DFT results

At the r²SCAN + T-matrix and Boltzmann transport level, a gallium atom occupying a carbon lattice site (Ga<sub>C</sub>) in 4H-SiC (4H polytype, neutral defect on the hexagonal C site with 1 unpaired electron, orientational average) (remark: this method missed its lab check; leaves out scattering by the defect's spin or reorientation; rough, as its electronic state depends on the k-points) shows a k<sub>L</sub> (300 K, defect conc. 1e17 cm⁻³) of 423 W m-1 K-1, a lattice thermal conductivity at 300 K for a defect concentration of 1 × 10¹⁸ cm⁻³ of 389 W m-1 K-1, a phonon contribution to the thermal conductivity at 300 K with 1 × 10¹⁹ defects per cm³ of 278 W m-1 K-1 and a lattice contribution to the thermal conductivity at 300 K with 1 × 10²⁰ defects per cm³ of 130 W m-1 K-1.